Computed values

Compound & Symmetry & Case & Functional & Remark & Result \\
\hline
amorphous In-Ga oxide (In:Ga = 1:2) & - & metal with a share of the trapped electrons at interstitial H (charge -1; with two electrons trapped on metals) & r²SCAN & such values missed their lab check; a learned potential made the glass; some sites aren't minima in HSE06; most sites include a lasting rearrangement of the glass; most sites are probably less stable than at charge +1 & size of the quadrupole coupling C_Q of ⁷¹Ga (mean over 19 sites where that is Ga) 22.7 MHz; size of the quadrupole coupling C_Q of ⁷¹Ga (lowest of 19 sites where that is Ga) 12.9 MHz; size of the quadrupole coupling C_Q of ⁷¹Ga (highest of 19 sites where that is Ga) 37.2 MHz; scatter (1σ) of the size of the quadrupole coupling C_Q of ⁷¹Ga (over 19 sites where that is Ga) 8.1 MHz \\
HfSiO4 & I41/amd, #141 & cobalt substitutional on hafnium (Co_Hf), total spin moment of 4 μB in the -1 charge state and 3 μB in the -2 charge state & HISS & a real capture probably passes through an excited state; such barriers missed their lab check, and real ones can be far lower & Marcus capture barrier (hole capture at charge -2) 0.65 eV \\
4H-SiC & - & niobium substitutional on silicon (Nb_Si), 4H polytype, charge 0, spin 1/2, on the quasi-cubic site of Si, about C1 symmetry, nucleus: Si with 4 C at 1.86 to 1.89 Å, 3.21 Å from the atom with the most spin & HSE & not fully relaxed; the isotropic part lacks core polarization & principal ²⁹Si hyperfine value (smallest in size) -50.1 MHz; principal ²⁹Si hyperfine value (middle in size) -50.4 MHz; principal ²⁹Si hyperfine value (largest in size) -57.4 MHz \\
rutile TiO2 & P42/mnm & Al on Ti's site next to interstitial H, charge -1, spin 1/2, about C1 symmetry, nucleus: Ti with 6 O at 1.87 to 2.05 Å, 2.89 Å from the atom with the most spin & DD-PBE0 on HSE06 geometries & not checked against measurements & quadrupole coupling eQVzz/h of ⁴⁷Ti 17.3 MHz \\
hydroxylated monoclinic HfO2(-111), with 2.3 terminal OH and 2.3 bridging OH per nm² & - & Hf atom (in C6H17HfN3; bonded to 3 N and C, and to 2 O of the surface) of the adsorbed product of the step O-Hf(NMe2)3* + O → O-Hf(NMe2)2(NMeCH2)* + OH (earlier: Hf(NMe2)4 binds at O-H and loses NMe2 as HNMe2), coverage 0.76 per nm² & r2SCAN ΔSCF on r2SCAN+rVV10 geometries & its lab check passed, but had no case like this; the product may have lower forms; less sure for a transition metal in a compound & core-level Hf 4f7/2 binding-energy shift (relative to the substrate's own line) -0.74 eV; initial-state part of the Hf 4f7/2 shift (relative to the substrate's own line) -0.70 eV; final-state (screening) part of the Hf 4f7/2 shift (relative to the substrate's own line) -0.04 eV \\
β-Ga2O3 & C2/m & Be on Ga's site next to Li on Ga's site, charge 0, spin 1/2, on the Ga site with 4 O at a mean 1.84 Å and the Ga site with 4 O at a mean 1.84 Å, about C1 symmetry, nucleus: Ga with 4 O at 1.82 to 1.86 Å, 3.14 Å from the atom with the most spin & HSE & the isotropic part lacks core polarization & isotropic ⁶⁹Ga hyperfine coupling a -41.0 MHz; axial ⁶⁹Ga hyperfine coupling b (A∥ = a + 2b) 0.67 MHz \\
decomposition step of surface-bound cyclic C(O)CCH2CHCHCCHCH to cyclic C(O)CCHCHCHCCHCH plus adsorbed H on Rh(100) & - & - & harmonic transition-state theory on RPBE//rev-vdW-DF2 & - & log10 of the forward rate constant in s⁻¹ (200 °C) 5.6; log10 of the forward rate constant in s⁻¹ (300 °C) 6.9; log10 of the forward rate constant in s⁻¹ (400 °C) 7.9; log10 of the backward rate constant in s⁻¹ (300 °C, per site at unit coverages) 5.5 \\
HfB2 & P6/mmm, #191 & N bound to the Hf vacancy, N adjacent to 2 B & r²SCAN & rough, from a coarse k-mesh & relaxation volume 0.9 Å³ \\